DFT results

Compound & Symmetry & Functional & Result \\
\hline
LiNdO2 & P4/mmm & PBEsol, harmonic & lowest Γ-point optical phonon frequency (PBEsol, negative if imaginary) -271 cm-1; highest Γ-point phonon frequency without LO-TO splitting (PBEsol) 507 cm-1; min ω$_{ph}$(q) over cell-doubling q (PBEsol, < 0 if imaginary) -148 cm-1; PBEsol minimum phonon frequency ω$_{min}$ (negative if imaginary, otherwise set to 0) -271 cm-1; maximum phonon frequency (PBEsol) 633 cm-1 \\
Mn$_{2}$Ge & F$\bar{4}$3m & r2SCAN meta-GGA & ΔE$_{f}$ -0.04 eV per atom \\
PdICl & R$\bar{3}$ & HSE06 hybrid DFT & calculated minimum direct energy gap 1.72 eV \\
TlF & Pbcm & DD-RSH-CAM with spin-orbit coupling & calculated lowest direct band-to-band transition energy minus band gap in DD-RSH-CAM 0.52 eV \\
Ni$_{2}$PdBe$_{2}$ & P4/mmm & r2SCAN meta-GGA & volume per atom 10.0 Å3/atom \\
Co$_{2}$Rh$_{2}$Pt & P4$_{1}$2$_{1}$2 & r2SCAN meta-GGA & ΔE$_{f}$ -0.06 eV per atom \\
perovskite-type RbTaO$_{3}$ & - & r2SCAN, harmonic & frequency of the lowest-lying optic mode at the Brillouin-zone centre (r²SCAN, imaginary taken as negative) -135 cm-1; r2SCAN wavenumber of the highest optical mode at Γ excluding the non-analytical term 487 cm-1; lowest wavenumber of the cell-doubling phonons calculated with r2SCAN (negative if imaginary) -79 cm-1; softest unstable phonon frequency calculated with the r2SCAN functional (negative, or 0 if there is none) -135 cm-1; maximum phonon energy ħω_max (r²SCAN) 876 cm-1 \\
BaMnI4 & I41/amd & r2SCAN+U & highest magnetic moment on any atom 4.52 μB; magnetization 0.00 T; energy of the lowest non-ferromagnetic order relative to the ferromagnetic state -1 meV per magnetic atom \\
Rb$_{2}$LiRhBr$_{6}$ & P$\bar{3}$m1 & HSE06 under pressure (with r2SCAN+rVV10's cells and pressures) & HSE06 band gap volume deformation potential 1.70 eV; derivative of the minimum direct HSE06 bandgap with respect to ln V 1.69 eV \\
Cs2Au2ICl5 & Pmm2 & r2SCAN meta-GGA & volume per atom 32.8 Å3/atom \\
Tl$_{4}$NpO$_{5}$ & I4/m & r2SCAN meta-GGA & ρ$_{calc}$ 9.70 g/cm³; decomposition energy (negative if stable) -35 meV per atom; E$_{coh}$ 4.41 eV per atom \\
BaY$_{2}$MgO$_{5}$ & Immm & r2SCAN meta-GGA & ΔE$_{f}$ -3.43 eV per atom \\